DFT-PBE run on Ba₂LaTaO₆ [R3̄, no. 148], neutral tantalum self-interstitial (Taᵢ), 30-atom cell, chemical potentials of the pure elements finished: formation enthalpy = 5.88 eV